Relaxed structures from a DFT study of the reaction Ti(N(CH3)2)4* → Ti(CH3NCH2)(N(CH3)2)3* + H* on Si-terminated C54-TiSi2(111) precovered with 8.8 Cl per nm²

They can include metastable forms and reference structures, such as a clean host or a free molecule. Learned potentials proposed many of the starting structures, and made any amorphous part.

A slab (Cl16Si64Ti32), relaxed in rev-vdW-DF2 with the first 40 atoms held:
112
Lattice="13.9682 0 0 -5.9337 13.0041 0 0 0 30" pbc="T T F"
Si 10.981 0.555 6
Si 1.509 2.181 6
Si 6.006 3.806 6
Si 10.502 5.432 6
Si 1.03 7.057 6
Si 5.526 8.683 6
Si -3.946 10.308 6
Si 0.551 11.934 6
Si 8.08 1.548 6.934
Si -1.392 3.174 6.934
Si 3.104 4.799 6.934
Si 7.601 6.425 6.934
Si -1.871 8.05 6.934
Si 2.625 9.676 6.934
Si 7.122 11.301 6.934
Si -2.35 12.927 6.934
Ti 13.449 0.798 7.256
Ti 3.977 2.423 7.256
Ti 8.473 4.049 7.256
Ti -0.999 5.674 7.256
Ti 3.498 7.3 7.256
Ti 7.994 8.925 7.256
Ti -1.478 10.551 7.256
Ti 3.019 12.176 7.256
Ti 6.051 0.165 8.19
Ti 10.548 1.791 8.19
Ti 1.076 3.416 8.19
Ti 5.572 5.042 8.19
Ti 10.068 6.667 8.19
Ti 0.597 8.293 8.19
Ti 5.093 9.918 8.19
Ti -4.379 11.544 8.19
Si 1.948 1.04 8.512
Si 6.445 2.666 8.512
Si 10.941 4.291 8.512
Si 1.469 5.917 8.512
Si 5.965 7.542 8.512
Si -3.506 9.168 8.512
Si 0.99 10.793 8.512
Si 5.486 12.419 8.512
Si 8.504 0.453 9.443
Si 3.489 3.727 9.425
Si 3.052 8.562 9.418
Si 7.548 10.213 9.425
Si -1.903 11.839 9.442
Si 12.99 2.076 9.48
Si 8.017 5.325 9.474
Si -1.481 6.999 9.452
Si 4.306 1.308 9.721
Si 8.818 2.93 9.707
Si -0.662 4.594 9.711
Si 8.343 7.793 9.72
Si -1.103 9.456 9.686
Si 3.368 11.055 9.672
Si 7.894 12.672 9.702
Si 3.896 6.188 9.752
Si 5.851 3.901 10.446
Si 0.51 12.021 10.547
Si 10.851 0.654 10.589
Si 10.46 5.515 10.616
Si 1.007 7.129 10.553
Si -3.99 10.388 10.566
Si 1.553 2.259 10.663
Si 5.536 8.754 10.756
Ti 6.75 1.518 11.022
Ti 1.38 9.626 11.042
Ti 5.886 11.326 11.045
Ti 1.919 4.806 11.1
Ti -3.559 12.843 11.093
Ti 11.319 3.128 11.248
Ti 6.286 6.318 11.263
Ti -3.128 8.001 11.267
Ti 13.27 0.841 11.888
Ti 8.395 4.095 11.948
Ti 3.337 7.415 11.905
Ti 7.943 9.019 11.927
Ti 2.878 12.252 11.857
Ti -1.101 5.725 12.003
Si -0.593 8.265 12.008
Si 3.808 9.954 11.978
Ti -1.551 10.585 11.963
Si 9.162 1.695 12.082
Ti 3.841 2.432 12.06
Si -0.117 3.375 12.066
Si 8.723 6.574 12.097
Si 8.376 11.504 12.159
Si 4.8 0.074 12.272
Si 6.032 3.584 12.748
Si 4.138 5.047 12.699
Si 0.691 11.515 12.974
Si -3.806 10.063 13.11
Si 1.136 7.157 13.179
Si 4.986 12.605 13.224
Si 1.384 0.921 13.308
Si 10.455 4.691 13.296
Cl 11.79 1.744 13.62
Cl -2.663 6.822 13.621
Si 6.165 7.272 13.659
Cl 2.344 2.746 14.031
Cl -0.275 4.454 14.066
Cl 7.047 9.259 14.141
Cl 4.151 8.215 14.189
Cl 4.898 1 14.279
Cl 7.455 3.518 14.383
Cl -0.634 10.506 14.455
Cl 3.917 5.136 14.853
Cl -3.787 9.612 15.175
Cl 5.31 12.002 15.199
Cl -4.491 12.956 15.166
Cl 10.544 4.256 15.342
Cl 0.945 7.362 15.266
Cl 6.836 6.504 15.475
